Task: estimate the LAK on r2SCAN geometries result for an O atom (bonded to 1 Ga and 2 Zn; to 1 In, 1 Ga and 2 Zn without the defect; 3.30 Å from the defect) at interstitial H (charge +1; as a hydroxyl; nearest metals Zn at 2.3 Å, Zn at 2.4 Å, In at 2.7 Å, In at 2.8 Å and Ga at 2.9 Å) in amorphous In-Ga-Zn oxide (In:Ga:Zn = 4:2:3) (remark: such values missed their lab check; a learned potential made the glass; the structure isn't a minimum in HSE06; includes a lasting rearrangement of the glass).
Answer: ¹⁷O C_Q 3.99 MHz

Q: What does LAK on r2SCAN geometries give for an O atom (bonded to 2 In and 2 Ga; 2.50 Å from the defect) at an O vacancy holding one H (charge -1; as H on metal; the missing O was bonded to 3 In and 1 Ga; nearest metals Ga at 1.4 Å, In at 2.0 Å, In at 2.5 Å, In at 3.6 Å and Ga at 3.9 Å) in a-InGaZnO (In:Ga:Zn = 3:1:1) (remark: such values missed their lab check; a learned potential made the glass; metals trap two of the electrons, and in HSE06 such forms are almost never as stable as charge +1)?
A: The ¹⁷O C_Q is 2.29 MHz.

Q: What does r²SCAN give for an O atom (bonded to 1 Ga and 2 Zn; to 1 Ga and 3 Zn without the defect; 3.19 Å from the defect) at an O vacancy (charge +2; the missing O was bonded to 1 Ga and 2 Zn; nearest metals Ga at 1.9 Å, Zn at 2.9 Å, Ga at 2.9 Å, Zn at 3.0 Å and Zn at 3.1 Å) in amorphous Ga-Zn oxide (Ga:Zn = 2:1) (remark: such values missed their lab check; a learned potential made the glass)?
A: The ¹⁷O C_Q is 4.65 MHz and the EFG asymmetry parameter η is 0.55.

Task: estimate the LAK on r2SCAN geometries result for an O atom (bonded to 2 Ga and 1 Zn at 1.84 to 2.05 Å) in amorphous In-Ga-Zn oxide (In:Ga:Zn = 1:2:1) (defect-free, quenched sample 4) (remark: such values missed their lab check; a learned potential made the glass).
Answer: ¹⁷O C_Q 4.66 MHz

Q: What does LAK on r2SCAN geometries give for an O atom (bonded to 1 In and 2 Zn at 1.87 to 2.04 Å) in amorphous InGaZnO₄ (defect-free, quenched sample 7) (remark: such values missed their lab check; a learned potential made the glass; the sign means little, as η is near 1)?
A: The ¹⁷O C_Q is -2.91 MHz.

Task: estimate the LAK on r2SCAN geometries result for an O atom (bonded to 1 In and 3 Zn; 3.33 Å from the defect) at an O vacancy (charge 0; the missing O was bonded to 4 Zn; nearest metals Zn at 1.4 Å, Zn at 1.7 Å, Zn at 2.1 Å, Zn at 2.5 Å and Zn at 3.6 Å) in amorphous In-Zn oxide (In:Zn = 1:5) (remark: such values missed their lab check; a learned potential made the glass).
Answer: ¹⁷O C_Q 1.70 MHz

Task: estimate the r²SCAN result for an O atom (bonded to 1 Ga and 3 Zn; to 1 Ga and 2 Zn without the defect; 3.61 Å from the defect) at an O vacancy (charge +2; the missing O was bonded to 1 Ga and 3 Zn; nearest metals Zn at 2.3 Å, Zn at 2.4 Å, Ga at 2.7 Å, Zn at 2.7 Å and Zn at 3.2 Å) in amorphous GaZnO_x (Ga/Zn = 1/5) (remark: such values missed their lab check; a learned potential made the glass; the sign means little, as η is near 1).
Answer: ¹⁷O C_Q -3.29 MHz and EFG asymmetry parameter η 0.93

Q: What does r²SCAN give for an O atom (bonded to 3 In; 3.18 Å from the defect) at an O vacancy holding two H (charge +2; as one H on metal and a hydroxyl; the missing O was bonded to 2 In, 1 Ga and 1 Zn; nearest metals Ga at 1.9 Å, Zn at 2.4 Å, In at 2.7 Å, In at 3.0 Å and In at 3.7 Å) in a-InGaZnO (In:Ga:Zn = 3:2:1) (remark: such values missed their lab check; a learned potential made the glass)?
A: The ¹⁷O C_Q is 5.80 MHz and the EFG asymmetry parameter η is 0.17.

Task: estimate the HSE06 on r2SCAN geometries result for an O atom (bonded to 2 In and 1 Ga at 1.86 to 2.27 Å) in amorphous In-Ga-Zn oxide (In:Ga:Zn = 1:3:2) (defect-free, quenched sample 5) (remark: such values missed their lab check; a learned potential made the glass).
Answer: ¹⁷O C_Q 4.77 MHz

Task: estimate the r2SCAN with semicore states result for an O atom (bonded to 3 In and 1 Ga at 1.84 to 2.40 Å) in a-InGaZnO (In:Ga:Zn = 2:2:1) (defect-free, quenched sample 3) (remark: such values missed their lab check; a learned potential made the glass).
Answer: ¹⁷O C_Q 1.01 MHz

Q: What does LAK on r2SCAN geometries give for an O atom (bonded to 1 In and 3 Zn; 3.88 Å from the defect) at interstitial H (charge +1; as a hydroxyl; nearest metals Ga at 2.5 Å, Zn at 2.5 Å, Zn at 2.6 Å, Zn at 2.7 Å and In at 2.8 Å) in a-InGaZnO (In:Ga:Zn = 1:1:4) (remark: such values missed their lab check; a learned potential made the glass)?
A: The ¹⁷O C_Q is 2.72 MHz.

Task: estimate the r²SCAN result for an O atom (bonded to 2 Ga and 1 Zn at 1.83 to 2.03 Å) in amorphous In-Ga-Zn oxide (In:Ga:Zn = 2:1:1) (defect-free, quenched sample 7) (remark: such values missed their lab check; a learned potential made the glass).
Answer: ¹⁷O C_Q -4.18 MHz and EFG asymmetry parameter η 0.51

Q: What does r²SCAN give for an O atom (bonded to 3 In; 2.01 Å from the defect) at interstitial H (charge +1; as a hydroxyl; nearest metals In at 2.4 Å, In at 2.5 Å, In at 2.6 Å, In at 2.8 Å and In at 3.3 Å) in amorphous InZnO_x (In/Zn = 5/1) (remark: such values missed their lab check; a learned potential made the glass)?
A: The ¹⁷O C_Q is -2.11 MHz and the EFG asymmetry parameter η is 0.69.

Q: What does HSE06 on r2SCAN geometries give for an O atom (bonded to 1 Ga and 2 Zn; 3.09 Å from the defect) at interstitial H (charge -1; as H on metal; nearest metals Zn at 1.7 Å, Zn at 1.9 Å, Ga at 2.4 Å, Ga at 3.2 Å and Zn at 3.3 Å) in amorphous GaZnO_x (Ga/Zn = 1/1) (remark: such values missed their lab check; a learned potential made the glass; usually not the lowest form at this charge)?
A: The ¹⁷O C_Q is -3.43 MHz.

Task: estimate the LAK on r2SCAN geometries result for an O atom (bonded to 3 Ga; 3.17 Å from the defect) at an O vacancy holding one H (charge -1; as H on metal; the missing O was bonded to 3 Ga; nearest metals Ga at 1.7 Å, Ga at 1.9 Å, Ga at 2.3 Å, Ga at 3.4 Å and Ga at 3.6 Å) in amorphous Ga₂O₃ (remark: such values missed their lab check; a learned potential made the glass; metals trap two of the electrons, and in HSE06 such forms are almost never as stable as charge +1).
Answer: ¹⁷O C_Q 5.14 MHz

Task: estimate the LAK on r2SCAN geometries result for an O atom (neighbours Ga at 1.85 Å (which has 4 O), In at 2.03 Å (5 O), In at 2.18 Å (5 O); 2.85 Å from the defect) at an O vacancy holding one H (charge +1; as H on metal; the missing O was bonded to 3 In; nearest metals In at 2.1 Å, In at 2.3 Å, In at 2.6 Å, In at 2.9 Å and In at 3.3 Å) in amorphous In-Ga-Zn oxide (In:Ga:Zn = 5:1:6) (remark: such values missed their lab check; a learned potential made the glass).
Answer: ¹⁷O C_Q 4.95 MHz and EFG asymmetry parameter η 0.31

Q: What does HSE06 on r2SCAN geometries give for an O atom (bonded to 4 In; 2.63 Å from the defect) at an O vacancy holding two H (charge +2; as one H on metal and a hydroxyl; the missing O was bonded to 1 In and 2 Ga; nearest metals In at 1.8 Å, Ga at 1.8 Å, Ga at 2.7 Å, Ga at 2.9 Å and Ga at 3.5 Å) in amorphous In-Ga oxide (In:Ga = 3:1) (remark: such values missed their lab check; a learned potential made the glass)?
A: The ¹⁷O C_Q is -2.49 MHz.

Q: What does LAK on r2SCAN geometries give for an O atom (bonded to 3 In; 1.74 Å from the defect) at interstitial H (charge +1; as a hydroxyl; nearest metals In at 2.6 Å, In at 2.6 Å, In at 2.7 Å, In at 3.2 Å and In at 3.5 Å) in a-InGaZnO (In:Ga:Zn = 4:1:1) (remark: such values missed their lab check; a learned potential made the glass; the structure isn't a minimum in HSE06; the sign means little, as η is near 1)?
A: The ¹⁷O C_Q is -3.83 MHz.

Q: What does r2SCAN with semicore states give for an O atom (bonded to 1 In and 3 Zn at 1.95 to 2.10 Å) in amorphous In-Ga-Zn oxide (In:Ga:Zn = 2:1:2) (defect-free, quenched sample 4) (remark: such values missed their lab check; a learned potential made the glass)?
A: The ¹⁷O C_Q is -2.02 MHz.

Q: What does r²SCAN give for an O atom (bonded to 1 In and 3 Zn; 3.91 Å from the defect) at interstitial H (charge -1; as H on metal; nearest metals Zn at 1.6 Å, In at 1.9 Å, Zn at 2.7 Å, Zn at 2.8 Å and Zn at 2.8 Å) in amorphous InZnO_x (In/Zn = 1/2) (remark: such values missed their lab check; a learned potential made the glass; the structure isn't a minimum in HSE06; usually not the lowest form at this charge)?
A: The ¹⁷O C_Q is -1.59 MHz and the EFG asymmetry parameter η is 0.89.

Q: What does r²SCAN give for an O atom (bonded to 1 In, 1 Ga and 1 Zn at 1.80 to 2.08 Å) in a-InGaZnO (In:Ga:Zn = 1:1:2) (defect-free, quenched sample 2) (remark: such values missed their lab check; a learned potential made the glass)?
A: The ¹⁷O C_Q is 5.20 MHz and the EFG asymmetry parameter η is 0.28.

Q: What does r²SCAN give for an O atom (bonded to 2 Ga and 1 Zn; to 1 In, 2 Ga and 1 Zn without the defect; 2.49 Å from the defect) at an O vacancy (charge +2; the missing O was bonded to 2 In and 2 Zn; nearest metals Zn at 2.5 Å, Zn at 2.5 Å, In at 2.5 Å, In at 3.0 Å and Zn at 3.1 Å) in a-InGaZnO (In:Ga:Zn = 2:1:3) (remark: such values missed their lab check; a learned potential made the glass)?
A: The ¹⁷O C_Q is 3.28 MHz and the EFG asymmetry parameter η is 0.54.

Q: What does HSE06 on r2SCAN geometries give for an O atom (bonded to 4 Zn; 3.28 Å from the defect) at an O vacancy (charge +2; the missing O was bonded to 4 Zn; nearest metals Zn at 2.4 Å, Zn at 2.5 Å, Zn at 2.6 Å, Zn at 2.6 Å and Zn at 3.3 Å) in amorphous InZnO_x (In/Zn = 1/3) (remark: such values missed their lab check; a learned potential made the glass; includes a lasting rearrangement of the glass)?
A: The ¹⁷O C_Q is 2.33 MHz.

Q: What does r²SCAN give for an O atom (bonded to 2 Ga and 1 Zn at 1.82 to 1.91 Å) in amorphous GaZnO_x (Ga/Zn = 5/1) (defect-free, quenched sample 1) (remark: such values missed their lab check; a learned potential made the glass)?
A: The ¹⁷O C_Q is 5.83 MHz and the EFG asymmetry parameter η is 0.52.

Q: What does r²SCAN give for an O atom (bonded to 2 In and 1 Ga; 3.30 Å from the defect) at an O vacancy (charge 0; the missing O was bonded to 1 In and 2 Ga; nearest metals Ga at 1.6 Å, In at 2.2 Å, Ga at 3.1 Å, Ga at 3.7 Å and In at 3.8 Å) in amorphous InGaO_x (In/Ga = 1/1) (remark: such values missed their lab check; a learned potential made the glass)?
A: The ¹⁷O C_Q is 4.81 MHz and the EFG asymmetry parameter η is 0.45.

Q: What does LAK on r2SCAN geometries give for an O atom (bonded to 2 In and 1 Ga; 3.62 Å from the defect) at interstitial H (charge +1; as a hydroxyl; nearest metals Ga at 2.4 Å, Ga at 2.5 Å, In at 2.7 Å, Ga at 2.8 Å and Ga at 3.0 Å) in amorphous In-Ga oxide (In:Ga = 1:5) (remark: such values missed their lab check; a learned potential made the glass)?
A: The ¹⁷O C_Q is 5.54 MHz.

Task: estimate the r²SCAN result for an O atom (neighbours Ga at 1.84 Å (which has 4 O), Ga at 1.84 Å (4 O), Zn at 2.21 Å (4 O); 2.7 Å from the defect) at an O vacancy holding one H (charge +1; as H on metal; the missing O was bonded to 1 In and 2 Ga; nearest metals Ga at 2.0 Å, In at 2.0 Å, Ga at 2.4 Å, Ga at 3.5 Å and Zn at 3.5 Å) in a-InGaZnO (In:Ga:Zn = 2:3:1) (remark: such values missed their lab check; a learned potential made the glass).
Answer: ¹⁷O C_Q 4.77 MHz and EFG asymmetry parameter η 0.58

Q: What does LAK on r2SCAN geometries give for an O atom (bonded to 2 In and 2 Zn at 1.89 to 2.23 Å) in a-InGaZnO (In:Ga:Zn = 10:1:1) (defect-free, quenched sample 3) (remark: such values missed their lab check; a learned potential made the glass)?
A: The ¹⁷O C_Q is -1.05 MHz.